[PBEsol ΔSCF on r2SCAN+rVV10 geometries] amorphous Al₂O₃ with 7.2 OH groups/nm², F atom (in ClF; bonded to Cl) of reacted ClF3 (split into ClFO (with O from the slab, with no bond to the surface) and 2 × F (on Al)), coverage 0.90 per nm² (remark: its lab check passed, but had no case like this; one small patch, and a learned potential made the glass; the surface is metastable, as it has a lower form; other products may be lower; less sure, as electrons probably drifted into a level that the hole pulls down): F 1s BE (vs. E_vac of the adsorbate-free surface, one-point calibration to experiment) = 690.61 eV
[PBEsol ΔSCF on r2SCAN+rVV10 geometries] F-terminated monoclinic HfO₂(001) (7.6 bridging F/nm²), surface F atom (bonded to 2 Hf, and to Hf of the adsorbate; 0.1 Å above the adsorbate-free surface's top heavy atom) beside intact adsorbed HfCl4, coverage 0.95 per nm² (remark: its lab check passed, but had no case like this; one of several forms of this termination; the surface is metastable, as it has a lower form): F 1s BE (vs. E_vac of the adsorbate-free surface, one-point calibration to experiment) = 691.12 eV